Computed values

Task: estimate the r²SCAN result for CuMg₃CaSe₅ [#44] (remark: doubtful: the cell and its end members may not have kept one structure).
Answer: Mg₄CuSe₅–Ca₄CuSe₅ mixing energy (Immm endmembers as reference) 19.67 meV/atom

Q: What does r²SCAN give for CuMgCa₃Se₅ [#44] (remark: doubtful: the cell and its end members may not have kept one structure)?
A: The Mg₄CuSe₅–Ca₄CuSe₅ mixing energy (Immm endmembers as reference) is 31.93 meV/atom.